Calculated properties

At the HSE06 level, the Al–Ta complex (Al<sub>Zr</sub>–Ta<sub>Zr</sub>) in monoclinic ZrO<sub>2</sub> [P2<sub>1</sub>/c] (charge +1, spin 1/2, about C1 symmetry, nucleus: Zr with 7 O at 2.04 to 2.36 Å, 2.36 Å from the atom with the most spin) (remark: a lower, rearranged state exists) shows a quadrupolar coupling constant of ⁹¹Zr of -39.1 MHz, an asymmetry of the EFG tensor of 0.76, a net spin within the atom's Voronoi cell of -0.009 electrons, a spin-up minus spin-down s occupation in the atom's PAW sphere of -0.002 electrons, a spin-up minus spin-down p occupation in the atom's PAW sphere of -0.001 electrons and an integrated d spin density inside the atomic PAW sphere of -0.006 electrons.